DFT results

Calculations on CH3C(CH2)CCH adsorbed on Ru/Si-terminated CsCl-type RuSi(110) with optB88-vdW//rev-vdW-DF2 (remark: the same calculation in rev-vdW-DF2 missed its lab check) yield a chemisorption or physisorption energy (negative if bound) of -2.35 eV and a formation energy relative to CH4(g) and H2(g) of 4.94 eV. Calculations on Ta substituting for Si in zinc-blende Si0.5Ge0.5 (ordered alloy, total magnetic moment 0 μB for q = +1 and 1 μB for q = 0, metastable configuration for q = +1) with DFT-r2SCAN (remark: one charge would lose its carrier to a band; such energies were too low in their lab check) yield a vertical emission energy for recombination of a conduction band electron with the defect in charge state +1 of 0.77 eV. Calculations on the initial uptake of methoxo(methyl)bis(methylcyclopentadienyl)hafnium after the inhibitor pyridine (100 Pa; a layer with a one-molecule gap in each cell wherever it stays) on bare Cu(111) versus amorphous SiO2 with 4.1 OH per nm² (precursor at 10 Pa) with transition-state theory on rev-vdW-DF2//r2SCAN+rVV10 (no better than guessing on published processes) (remark: this method missed its lab check on sticking probabilities; first steps on ideal surfaces, not a film's selectivity; one patch of a glass that a learned potential made; the limits are for a further step that takes 1 s or no time; the reference surface relaxed to a lower form; the slab has a lower form; this approach missed its lab check on selectivity; uptake on Cu(111) may be too low) yield a lower bound on log10 of the ratio of uptake rates, Cu(111) to SiO2, at 150 °C of -11.7, a lower bound on log10 of the ratio of uptake rates, Cu(111) to SiO2, at 250 °C of -10.0, a lower bound on log10 of the ratio of uptake rates, Cu(111) to SiO2, at 350 °C of -8.3, an upper end of the range of log10(rate on Cu(111) / rate on SiO2) for uptake at 150 °C of -3.4, an upper end of the range of log10(rate on Cu(111) / rate on SiO2) for uptake at 250 °C of -3.3 and an upper end of the range of log10(rate on Cu(111) / rate on SiO2) for uptake at 350 °C of -2.7. With DFT-r2SCAN, we obtain for N on O's site in amorphous InGaZnO4 (charge 0, with N bonded to Ga at 1.90 Å, Zn at 1.94 Å, In at 2.19 Å) (remark: a learned potential made the glass) a net Bader charge of that nitrogen atom of -1.18 e. Calculations on Ta2Se in P4/nmm, #129 (at the r2SCAN equilibrium geometry) with DFT-HSE06 (remark: without dispersion, so weakly bound layers or chains may lie too far apart) yield a G/A (ballistic) across (001) of 0.207 ×10¹⁵ S/m², a G/A (ballistic) across (100) of 0.399 ×10¹⁵ S/m², a G/A (ballistic) across (110) of 0.363 ×10¹⁵ S/m², a G/A (ballistic) across (101) of 0.387 ×10¹⁵ S/m² and a G/A (ballistic) across (111) of 0.361 ×10¹⁵ S/m². Calculations on an interstitial H atom at the coincidence interface formed by the Al3Sc(111) and Ru(0001) surfaces (one solute per 0.87 nm² of interface, lattice-matched at 3:13 surface cells with a 16.1° twist, mismatch strain of 2.7% and 2.7% taken up by Ru) with DFT-PBEsol (remark: the same calculation in r2SCAN missed its lab check; an idealized interface, with no sites tried inside the Ru; the conductor would break within itself first) yield a free-surface minus interface segregation energy per solute atom (Rice-Wang, negative = embrittling), with the solute on the Al3Sc fracture surface of -0.47 eV. With LC-ωPBE-D3(BJ)/SMD//B3LYP-D4, we obtain for the formation of SiF(OH)3 and Zr(OH)4 from HF and Zr(OH)3(OSi(OH)3) in an aqueous medium (1 M undissociated species in pure water, implicit solvent only) (remark: checked against only a few measurements; the continuum hydrates HF too weakly) a Gibbs free energy of reaction at 25 °C of -18.1 kJ mol⁻¹. With r2SCAN on r2SCAN+rVV10 geometries, we obtain for a free-standing (-111) slab of monoclinic (P21/c) ZrO2 with 3 cation layers (each surface carrying 4 added H2O per 44 Å²) (remark: not checked against measurements) an energy measured from the monoclinic (P21/c) bulk and a reservoir of free H2O at 0 K of -189.9 meV per cation. Calculations on gaseous SiH2(iBu) (name: dihydrido(isobutyl)silicon) with binary-encounter-Bethe (BEB) theory on Hartree-Fock orbitals with an ωB97M-V threshold (remark: not checked against measurements) yield a Maxwell-averaged electron ionisation rate coefficient ⟨σv⟩ at Te = 2 eV of 5.3e-16 m³/s, a Maxwell-averaged electron ionisation rate coefficient ⟨σv⟩ at Te = 3 eV of 3.5e-15 m³/s, a Maxwell-averaged electron ionisation rate coefficient ⟨σv⟩ at Te = 5 eV of 2.1e-14 m³/s and a Maxwell-averaged electron ionisation rate coefficient ⟨σv⟩ at Te = 10 eV of 1e-13 m³/s. With DFT-HSE06, we obtain for a La-site vacancy in hexagonal La2O3 (charge 0, spin 1/2, about C1 symmetry, nucleus: La with 7 O at 2.28 to 2.79 Å, 2.63 Å from the atom with the most spin) (remark: a lower, rearranged state exists; the state is in doubt) an integrated spin magnetization in the atom's Voronoi volume of -0.005 electrons, a PAW-sphere p spin population of the atom of -0.001 electrons, an atomic d spin population ρd (PAW sphere) of -0.002 electrons and a Nf↑ − Nf↓ in the atom's PAW sphere of -0.001 electrons. With HSE06-D3//r2SCAN+rVV10, we obtain for HfBr4 adsorbed on the hydroxylated α-Al2O3 (0001) surface (15.3 bridging OH nm⁻²) (coverage 0.73 × 10¹⁴ cm⁻², molecular state) (remark: not checked against measurements) an E_slab+ads − E_slab − E_ads,free of -3.15 eV. Calculations on an O vacancy with added N near the interface of amorphous Al2O3 on amorphous InGaZnO4 (1.2 Å into the amorphous Al2O3 from interface 1) with HISS (remark: one site in one model; shallow levels aren't counted; includes a wider rearrangement of the stack) yield a stable charge state at the VBM of amorphous InGaZnO4 of 4 e and a q at EF = E_CBM of amorphous InGaZnO4 of -1 e. With detailed balance with unit sticking on r2SCAN+rVV10//rev-vdW-DF2, we obtain for CH3Cl adsorbed on Al/Rh-terminated RhAl(110) (remark: the same calculation in rev-vdW-DF2 missed its lab check on binding energies) a log10 k_des (s⁻¹) at 200 °C of 9.3, a log10 k_des (s⁻¹) at 300 °C of 10.2 and a log10 k_des (s⁻¹) at 400 °C of 10.8. Calculations on the recoil ejection of CuF from the surface of F/Cu(111) at a coverage of 9.1 atoms/nm² (kick along the outward normal to the group CuF as a whole with ligands that it shared with its neighbours, which has 9 Cu-Cu, 1 Cu-F and 2 F-Cu bonds to the surface and whose Cu lies 1.33 Å below the highest atom, 0.66 nm² cell at 0 K, one trajectory after a recoil of 6.213 eV) with r2SCAN molecular dynamics (remark: may be off, as the trajectory didn't conserve energy well) yield a height gain of the CuF after 138.24 fs of 3.52 Å and a height gain of the CuF after 172.67 fs of 4.03 Å. Calculations on gaseous SnH2F⁻ (anion of: fluorodihydridotin) with ωB97M-V//ωB97X-D3(BJ) yield a spin multiplicity of the ground state of 1. Calculations on an O atom (bonded to 4 In at 2.12 to 2.17 Å) in a-In–Ga–Zn–O with cation ratio In:Ga:Zn = 5:1:3 (pristine, quenched model 4) with DFT-r2SCAN (remark: such values missed their lab check; a learned potential made the glass) yield a ¹⁷O C_Q of -1.36 MHz and a quadrupolar asymmetry parameter ηQ of 0.11. With r2SCAN+rVV10, we obtain for Ce-doped monoclinic ZrO2 (P21/c) with 6.25% of cation sites substituted (epitaxial constraint: polar phase (001), biaxial strain -3%, orientation of lowest energy for this phase, 1 SQS, Zr30Ce2O64) (remark: not checked against measurements; the monoclinic phase is strongly distorted) a mean strain-clamped static permittivity, electronic plus ionic of 21.0, a clamped static out-of-plane κ for the long axis along the film normal and the 2-fold axis in the film plane of 18.3, a tr(ε∞)/3 of 5.00, a minimum principal value of the static relative permittivity tensor at fixed strain of 17.9, an intermediate principal clamped static permittivity ε^S of 19.9 and a maximum principal static dielectric constant, strain-clamped of 25.1. With PBE0-D3(BJ)//ωB97X-D3(BJ), we obtain for the gas-phase dissociative electron attachment e⁻ + BH3(PMe3) → BH2(PMe3)⁻ + H (remark: not checked against measurements) an Eth (thermochemical, 0 K) of 3.91 eV. Calculations on the antipolar Pbca phase of HfO2 with 6.25% of the cations replaced by Y, another 3.12% by Si and 1.56% of the O atoms removed for charge compensation (zero external stress, random alloy modelled by one Hf29Y2SiO63 SQS) with DFT (LDA) (remark: not checked against measurements) yield an energy referenced to the polar Pca21 structure of -13.1 meV per formula unit. With DFT-r2SCAN, we obtain for a Zn atom (bonded to 4 O; 3.84 Å from the defect) at an O vacancy (charge 0; the missing O was bonded to 1 In, 1 Ga and 1 Zn; nearest metals In at 1.9 Å, Zn at 2.0 Å, Ga at 2.0 Å, Zn at 3.2 Å and Zn at 3.3 Å) in amorphous In-Ga-Zn oxide (In:Ga:Zn = 1:1:4) (remark: not checked against measurements; a learned potential made the glass; it may ionize in a larger cell; with the core hole its sign may differ) an initial-state zinc 1s core-electron binding energy minus its mean value in the film without defects of 0.23 eV and an initial-state Zn 1s core-level binding energy shift relative to the same atom in the defect-free structure of 0.29 eV. Calculations on the reaction O-SiH2(NEt2)* + H2O → O-SiH2(OH)* + HNEt2 (co-reactant's ligand exchange; following O-H* + SiH2(NEt2)2 → O-SiH2(NEt2)* + HNEt2; the grafted Si is bonded to one O of the surface) on a-SiO2 with 4.1 OH/nm² (cell cross-section 1.45 nm² parallel to the surface) with rev-vdW-DF2//r2SCAN+rVV10 (remark: not checked against measurements; one patch of a glass that a learned potential made) yield a pre-reaction adsorption energy, negative when bound of -0.39 eV and a reaction energy after desorption of the gaseous product, relative to the separated reactants of -0.23 eV. Calculations on a Si dangling bond (backed by two Si and one Ge, a centre of the Pb family) near the interface of SiO2 on Si0.75Ge0.25(001) strained to Si (0.9 Å into the Si0.75Ge0.25 from interface 1, total charge 0, reaction: Si• + H2O → Si-OH + H) with DFT-r2SCAN (remark: one path at one site in one model; the released atom ends up bonded, not free; not checked against measurements) yield a forward activation energy of 0.99 eV. Calculations on an O atom (bonded to 2 In, 1 Ga and 1 Zn; to 1 In, 1 Ga and 1 Zn without the defect; 2.55 Å from the defect) at interstitial H (charge -1; as H on metal; nearest metals In at 1.9 Å, In at 2.0 Å, Zn at 2.5 Å, Ga at 2.7 Å and Zn at 3.1 Å) in a-In–Ga–Zn–O with cation ratio In:Ga:Zn = 2:2:1 with LAK on r2SCAN geometries (remark: such values missed their lab check; a learned potential made the glass; usually not the lowest form at this charge; includes a lasting rearrangement of the glass) yield a ¹⁷O C_Q of -2.26 MHz. Calculations on the aqueous-phase silicon–germanium bond oxidation of Si(GeH3)(OH)2-GeH3 (a model cluster for SiGe) with H2O2 as the oxidizing agent and H3O⁺ present (3 more explicit waters, c(etchant) = 1 mol/L, etchant preassembled, oxidation in multiple steps) with PBE0-D3(BJ)/SMD//B3LYP-D4 (remark: this method missed its lab check) yield a reactant-complex free energy at 25 °C, referenced to the free reactants of -0.8 kJ mol⁻¹, a ΔG‡(TS1) relative to separated reactants (Si–O formation + 2 H transfers, 25 °C) of 52.7 kJ mol⁻¹, a free energy of the adduct intermediate relative to the isolated reactants at 25 °C of 47.4 kJ mol⁻¹, a ΔG(TS2) vs. separated reactants (Ge–O forming, Si–Ge and O–O breaking, H transfer, 25 °C) of 64.0 kJ mol⁻¹ and a product-complex free energy at 25 °C, referenced to the free reactants of -453.7 kJ mol⁻¹.